Computed values

Cs4Pb8Sn in I4mm, start: r²SCAN
functional: G₀W₀@r2SCAN
lowest direct E_g^QP (G0W0 from r2SCAN): 1.72 eV
smallest vertical gap minus band gap by single-shot GW on r2SCAN orbitals: 0.40 eV

Co5Ge in Cmmm
functional: r2SCAN
V/N: 11.3 Å^3/atom

V6Fe3B in Cmcm
functional: r2SCAN
maximum on-site magnetic moment: 2.61 μB
net magnetization: 0.00 T
spin polarization ratio at the Fermi energy (absolute value): 0.00 %

Ni2Pd3Cu3 in P4mm
functional: r2SCAN
remark: the magnetic order is undecided
net magnetization: 0.00 μB/atom